crystal; space group; functional; remark; formation energy [eV per atom]; expt.
La4Ni3PdZn2; Cm; MACE-MPA-0 (machine-learned potential); -; -0.5; -
tetragonal TlS; I4/mcm; DFT (LDA); doubtful: it includes the strain energy of another functional's geometry; -0.3; formation enthalpy = -52.72 kJ/mol (298 K)
Cd5Se2STe2; #44; DFT-r2SCAN; -; -0.7; -
Ir4Pt5; I4/mmm; r²SCAN+SOC; doubtful: it includes the strain energy of another functional's geometry; 0.1; -
intermetallic Ta10W8CoRu; #139; r²SCAN+rVV10; -; -0.1; -
D024 Pt3Ti; -; DFT-HSE06; doubtful: it includes the strain energy of another functional's geometry; -1.0; -
intermetallic Au6Ag2In; #12; r²SCAN+SOC; doubtful: it includes the strain energy of another functional's geometry; -0.1; -
intermetallic Ti2Ru3Al; #123; DFT-PBEsol; -; -0.7; -
Hf4ZrS8Te2; C2/m; r²SCAN+D3(BJ); -; -1.7; -
AuIn2Sn2Sb; R-3m; DFT-r2SCAN; -; 0.0; -
Ru2LaSiAs; #107; DFT-PBEsol; -; -0.9; -
Ca2PbBr6; C2/m; r²SCAN+rVV10+SOC; doubtful: it includes the strain energy of another functional's geometry; -2.0; -
sodium thallium iodide Na3TlI4; #65; DFT-HSE06; doubtful: it includes the strain energy of another functional's geometry; -1.3; -
intermetallic LuHf2In5; #65; PET-OMAD-S (machine-learned potential); -; -0.2; -
Ca4BiSb3O14; C2/m; SevenNet-0 (machine-learned potential); -; -2.1; -
Hg6CdSeTe6; #44; DFT-r2SCAN; -; -0.3; -
AgNa2AsS4; #31; DFT-r2SCAN; -; -0.6; -
Ge2SbTeSe2; Pm; rVV10; -; -0.1; -
BiSb3; R-3m; MACE-MPA-0 (machine-learned potential); -; 0.0; -
Zn3P2O8; P-1; r²SCAN+D3(BJ); -; -2.1; Zn3P2O8 (phase not stated): formation enthalpy = -2892 kJ/mol (298 K)
MnFePt2Ni8; C2/m; DFT-r2SCAN; -; -0.2; -
Ca2SiGeO6; #225; DFT-PBEsol; -; -2.6; -
Mn4BrClI10; #44; r²SCAN+rVV10; -; -0.9; -
Cd2Ga8P8SeS; Pm; DFT-r2SCAN; -; -0.5; -